Computed values

Crystal & Case & Method & Remark & Effective coordination number (ECN) of Eu & Mean interatomic distance from Eu to its bonded neighbors [Å] & Effective coordination number (ECN) of Hf & Mean interatomic distance from Hf to its bonded neighbors [Å] & Effective coordination number (ECN) of Zr & Mean interatomic distance from Zr to its bonded neighbors [Å] \\
\hline
tetragonal (P42/nmc) Hf0.5Zr0.5O2 with Eu on 12.5% of the cation sites and compensating vacancies on 3.12% of the O sites & stress-free, one quasi-random Hf14Zr14Eu4O62 cell & r2SCAN+rVV10 & the tetragonal cell is distorted, and is tetragonal only on average; nearer to cubic than to tetragonal & 7.5 & 2.358 & 6.7 & 2.132 & 6.9 & 2.167 \\